Q: What does rev-vdW-DF2 give for CH3CCCCH* → CH2CCCCH* + H* on Mo(110) (remark: this method missed its lab check)?
A: The transition-state energy relative to the adsorbed reactant is 0.62 eV and the TS energy vs. gas-phase reactant is -5.02 eV.

Task: estimate the optB88-vdW//rev-vdW-DF2 result for the reaction CH3C(C)CHCC* → CH3C(C)CHC* + C* on Ru(0001) precovered with 11.8 O per nm² (1.02 nm² cell) (remark: the same calculation in rev-vdW-DF2 missed its lab check on clean surfaces' barriers).
Answer: transition-state energy relative to the adsorbed reactant 1.90 eV, reverse activation energy relative to the separately adsorbed products 1.13 eV and transition-state destabilisation relative to the clean surface, both energies referenced to the gas (positive = less stable) 2.96 eV